Simulation summary

ottemannite Sn2S3 (Pnma)
functional: r2SCAN
hole effective mass in the Fröhlich model: 0.84 m_e
Frohlich mass (electron): 0.96 m_e

ScGaO₃ (#15)
functional: r2SCAN
hole effective mass in the Fröhlich model: 2.7 m_e
Frohlich mass (electron): 0.53 m_e

Al₂SbAs (#115)
functional: r2SCAN
hole effective mass in the Fröhlich model: 0.40 m_e
Frohlich mass (electron): 0.20 m_e

CsAuSe3 (C2/c)
functional: r2SCAN
hole effective mass in the Fröhlich model: 0.66 m_e
Frohlich mass (electron): 0.37 m_e

Li₂TaNbO₆ (#146)
functional: r2SCAN
hole effective mass in the Fröhlich model: 2.4 m_e
Frohlich mass (electron): 2.7 m_e

Ge₄Se₃S (#2)
functional: r2SCAN
hole effective mass in the Fröhlich model: 1.2 m_e
Frohlich mass (electron): 0.45 m_e

Ba₂Zn₂AsPO (#8)
functional: r2SCAN
hole effective mass in the Fröhlich model: 0.67 m_e
Frohlich mass (electron): 0.38 m_e

α-cristobalite SiO2 (P41212)
functional: r2SCAN
hole effective mass in the Fröhlich model: 2.4 m_e
Frohlich mass (electron): 0.54 m_e

perovskite CaTiO₃ (#62)
functional: r2SCAN
hole effective mass in the Fröhlich model: 4.3 m_e
Frohlich mass (electron): 1.0 m_e

AgZn₂AlS₄ (#121)
functional: r2SCAN
hole effective mass in the Fröhlich model: 1.2 m_e
Frohlich mass (electron): 0.22 m_e

Ag2GaAlSe4 (I-4)
functional: r2SCAN
hole effective mass in the Fröhlich model: 0.59 m_e
Frohlich mass (electron): 0.14 m_e

ZrMo₂O₈ (#12)
functional: r2SCAN
hole effective mass in the Fröhlich model: 2.6 m_e
Frohlich mass (electron): 1.2 m_e